First-principles data

Task: estimate the DFT (r2SCAN) result for YPd$_{2}$Be$_{3}$ (Cmmm).
Answer: net magnetic moment μ 0.0 μ_B/atom

Task: estimate the DFT (r2SCAN) result for MoGa$_{3}$ (I4/mmm).
Answer: net magnetic moment μ 0.0 μ_B/atom

Task: estimate the DFT (r2SCAN) result for PbTa$_{2}$V$_{2}$O$_{11}$ (R-3m).
Answer: optical dielectric constant 4.50, frequency of the softest optical mode at the Brillouin-zone center -60 cm^-1 and maximum zone-center phonon frequency with LO-TO splitting 1056 cm^-1

Task: estimate the DFT (r2SCAN) result for Pr$_{3}$Nb$_{2}$N$_{6}$ (I4/mmm) (remark: 4f moments left out).
Answer: net magnetic moment μ 0.0 μ_B/atom

Task: estimate the r2SCAN, of the electrons alone, at long wavelengths result for NaAgAs2S4 (C2).
Answer: optical refractive index 3.021 and birefringence Δn 1.267

Q: What does DFT (r2SCAN) give for YAlC (Cmcm)?
A: The resistivity ρ at 300 K is 23 micro-ohm cm.

Task: estimate the r2SCAN+U result for LiNiF$_{2}$ (I4$_{1}$/amd).
Answer: volume 10 Å³/atom

Q: What does anisotropic Eliashberg theory in PBEsol give for SrMo$_{2}$N$_{2}$ (P-3m1)?
A: The anisotropic Eliashberg T$_{c}$ is 0.3 K.

Task: estimate the Boltzmann equation in PET-OMAD (on a structure that the potential relaxed and DFT didn't) result for Cu$_{3}$NbTe$_{3}$S (R3m) (temperature: 300).
Answer: mean lattice thermal conductivity κ$_{L}$ at 300 K (BTE, machine learning potential) 4.57 W m-1 K-1

Q: What does at 0 K, r2SCAN+rVV10 give for Ba$_{4}$Ti$_{3}$SnO$_{12}$ (R3m)?
A: The max. clamped EO coefficient r$_{ij}$ is 15.79 pm/V, the maximum clamped electro-optic figure of merit n³r is 169.2 pm/V and the maximum clamped n³r/ε (ε along the applied field) is 6.63 pm/V.

Q: What does r2SCAN+U+rVV10 give for VBr2 (P-3m1)?
A: The electron effective mass m* is 3.28 m_0.

Q: What does DFT (r2SCAN) give for Ni$_{3}$Be$_{2}$Zn (P4/mmm)?
A: The ρ(300 K) for 8 nm × 8 nm wire from r2SCAN is 12.5 micro-ohm cm.